Simulation summary

Within DFT (PBEsol), cobalt digermanide (CoGe₂) [I4/mmm] is found to have an energy of formation of 0.1 eV/atom. diarsenic pentaselenide (As₂Se₅) [C2/m] was studied in RPA@r²SCAN (remark: doubtful: it includes the strain energy of another functional's geometry), where its energy of formation equals 0.0 eV/atom. Within DFT (PBEsol), Li2Pt2Ga [Immm] is found to have an energy of formation of -0.5 eV/atom. Within DFT (PBEsol), RaSrCaFeS6 [F-43m] is found to have an energy of formation of -1.2 eV/atom.